Computed values

According to r2SCANh, Ga24 Ge5 O48 Sn1 (P2/m) has a calculated band gap including spin-orbit coupling of 4.04 eV, a crystallographic density D_x of 5.73 g/cm3 and a formation energy ΔE_cp relative to the most competing phases of 4 meV atom⁻¹.